Simulation summary

HSE06 hybrid DFT gives the barium zirconium titanium oxide BaZrTi2O7 (space group C2, No. 5) a calculated band gap of 5.47 eV.

DFT (PBEsol) predicts that BaLaPt (space group P4/nmm) (remark: doubtful) has a density of states within about 0.2 eV of the Fermi level of 1.008 states/eV per atom.

r²SCAN+rVV10 gives intermetallic Mn4Co5 (space group I4/mmm, No. 139) (uniaxially strained by +3.6% along [100]) a volume of 12.1 Å³/atom.

HISS predicts that scandium monotelluride (space group P63/mmc, No. 194) ((10-10) plane strained biaxially by +1.5%) (remark: doubtful: the k-mesh, or the interpolation on it, may be too coarse) has a density of states within about 0.2 eV of the Fermi level of 0.450 states/eV per atom.